First-principles data

According to r2SCAN, LaMgPdSi2 (space group I-4m2) has an absorptive part of the interband relative permittivity at 3 eV of 15 and an absorptive part of the interband relative permittivity at 5 eV of 9.6.
According to r2SCAN, RuAl8 (space group I4/mmm) has an absorptive part of the interband relative permittivity at 3 eV of 21 and an absorptive part of the interband relative permittivity at 5 eV of 7.4.
At the r2SCAN level, TaVRuAl (space group F-43m) shows an absorptive part of the interband relative permittivity at 0.5 eV of 0.00, an absorptive part of the interband relative permittivity at 0.75 eV of 0.00, an absorptive part of the interband relative permittivity at 1 eV of 0.11, an absorptive part of the interband relative permittivity at 1.25 eV of 0.96, an absorptive part of the interband relative permittivity at 1.5 eV of 11 and an absorptive part of the interband relative permittivity at 2 eV of 26.
According to r2SCAN, Zn2InAs2 (space group P-3m1) has an absorptive part of the interband relative permittivity at 3 eV of 28 and an absorptive part of the interband relative permittivity at 5 eV of 7.8.
According to r2SCAN, Ag2Au3Sb (space group Cmmm) has an absorptive part of the interband relative permittivity at 0.5 eV of 66, an absorptive part of the interband relative permittivity at 0.75 eV of 48, an absorptive part of the interband relative permittivity at 1 eV of 46, an absorptive part of the interband relative permittivity at 1.25 eV of 34, an absorptive part of the interband relative permittivity at 1.5 eV of 25 and an absorptive part of the interband relative permittivity at 2 eV of 17.
According to r2SCAN, Cu3Au-type Pt3Cd has an absorptive part of the interband relative permittivity at 3 eV of 12 and an absorptive part of the interband relative permittivity at 5 eV of 5.3.
At the r2SCAN level, La2CuZnAl6 (space group P4mm) shows an absorptive part of the interband relative permittivity at 0.5 eV of 73, an absorptive part of the interband relative permittivity at 0.75 eV of 53, an absorptive part of the interband relative permittivity at 1 eV of 43, an absorptive part of the interband relative permittivity at 1.25 eV of 35, an absorptive part of the interband relative permittivity at 1.5 eV of 27 and an absorptive part of the interband relative permittivity at 2 eV of 29.
At the r2SCAN level, Hf4Zn2Al5 (space group P2/m) shows an absorptive part of the interband relative permittivity at 0.5 eV of 63, an absorptive part of the interband relative permittivity at 0.75 eV of 50, an absorptive part of the interband relative permittivity at 1 eV of 36, an absorptive part of the interband relative permittivity at 1.25 eV of 32, an absorptive part of the interband relative permittivity at 1.5 eV of 28 and an absorptive part of the interband relative permittivity at 2 eV of 25.
According to r2SCAN, CaZn2AlSi (space group I-4m2) has an absorptive part of the interband relative permittivity at 0.5 eV of 31, an absorptive part of the interband relative permittivity at 0.75 eV of 17, an absorptive part of the interband relative permittivity at 1 eV of 19, an absorptive part of the interband relative permittivity at 1.25 eV of 16, an absorptive part of the interband relative permittivity at 1.5 eV of 13 and an absorptive part of the interband relative permittivity at 2 eV of 24.
According to r2SCAN, Ca2Al (space group I4/mmm) has an absorptive part of the interband relative permittivity at 0.5 eV of 29, an absorptive part of the interband relative permittivity at 0.75 eV of 36, an absorptive part of the interband relative permittivity at 1 eV of 33, an absorptive part of the interband relative permittivity at 1.25 eV of 20, an absorptive part of the interband relative permittivity at 1.5 eV of 13 and an absorptive part of the interband relative permittivity at 2 eV of 8.2.
According to r2SCAN, Ag4ZnIn2 (space group C2/m) has an absorptive part of the interband relative permittivity at 0.5 eV of 88, an absorptive part of the interband relative permittivity at 0.75 eV of 63, an absorptive part of the interband relative permittivity at 1 eV of 49, an absorptive part of the interband relative permittivity at 1.25 eV of 35, an absorptive part of the interband relative permittivity at 1.5 eV of 28 and an absorptive part of the interband relative permittivity at 2 eV of 18.
At the r2SCAN level, YNiBi2 (space group P4/nmm) shows an absorptive part of the interband relative permittivity at 0.5 eV of 106, an absorptive part of the interband relative permittivity at 0.75 eV of 47, an absorptive part of the interband relative permittivity at 1 eV of 26, an absorptive part of the interband relative permittivity at 1.25 eV of 15, an absorptive part of the interband relative permittivity at 1.5 eV of 12 and an absorptive part of the interband relative permittivity at 2 eV of 14.